Formula; Space group; Theory; Remark; Mixing energy relative to Hg2Ge2P3As and Zn2Ge2P3As in the C2 structure [meV/atom]
triclinic ZnHgGe2P3As; P1; HSE12; doubtful: it includes the strain energy of another functional's geometry; 4.246